Task: estimate the DFT (r2SCAN) result for Pb2TiTcO6 in C2/m, no. 12.
Answer: magnetic moment 0.00 μB/atom